Simulation summary

SiC (space group C2/m) by PET-OMat-S (machine-learned potential) → compression modulus 185 GPa; vs experiment: SiC (β (cubic), F-43m): bulk modulus = 224 GPa
TiHf2NbO8 (space group No. 3) by MACE-MPA-0 (machine-learned potential) → compression modulus 149 GPa
Pd2Na (space group No. 194) by PET-MAD-S 1.6 (machine-learned potential) → compression modulus 85 GPa
Y4PN3 (space group Pm-3m) by optB88-vdW → compression modulus 129 GPa
HfTaSi8C10 (space group No. 8) by GFN1-xTB (tight binding) → compression modulus 181 GPa
NaBe2Ge2 (space group No. 129) by PET-OMAD-S (machine-learned potential) → compression modulus 68 GPa
Pt (space group Fm-3m) by MS2 → compression modulus 293 GPa; vs experiment: bulk modulus = 278.3 GPa (298 K, isothermal)
CoAl2 (space group No. 164) by EAM (force field) (remark: doubtful: it relaxed to a cell whose proportions differ from the given one's by over 8%) → compression modulus 93 GPa
La2LuTaO7 (space group No. 65) by MACE-MPA-0 (machine-learned potential) → compression modulus 136 GPa
MnWSi2 (space group No. 38) by PET-OMat-S (machine-learned potential) → compression modulus 199 GPa
CdZnW2O8 (space group No. 3) by SevenNet-l3i5 (machine-learned potential) → compression modulus 114 GPa
Cu6Al5 (space group C2/c) by PET-OMAD-S (machine-learned potential) → compression modulus 108 GPa
Y2PdO4 (space group No. 139) by MACE-MPA-0 (machine-learned potential) → compression modulus 153 GPa
CsRbMnHgF6 (space group No. 131) by MACE-MPA-0+D3(BJ) (machine-learned potential) → compression modulus 63 GPa
B2 CoAl by EAM (force field) → compression modulus 131 GPa; vs experiment: bulk modulus = 162 GPa (CsCl type)
HfRu2N3 (space group No. 164) by PET-OMat-S (machine-learned potential) → compression modulus 294 GPa
α-Ge by PBE → compression modulus 61 GPa; vs experiment: bulk modulus = 77 GPa (diamond structure, single crystal)
bct Sn (space group No. 139) by r2SCAN → compression modulus 44 GPa; vs experiment: bulk modulus = 56.65 GPa (body-centered tetragonal, high-pressure phase, extrapolated to zero pressure, diamond anvil XRD)
Al2CS (space group R3m) by PBE → compression modulus 88 GPa
1T-ZrSe2 (space group No. 164) by r²SCAN+rVV10 → compression modulus 34 GPa
In3AlN4 (space group No. 156) by MACE-MPA-0 (machine-learned potential) → compression modulus 131 GPa
Sb4P3Cl3 (space group No. 8) by MACE-MPA-0 (machine-learned potential) → compression modulus 9 GPa
BaPbTi2O6 (space group No. 225) by r2SCAN → compression modulus 187 GPa
PbSiGe2 (space group No. 156) by PET-MAD-S 1.6 (machine-learned potential) → compression modulus 55 GPa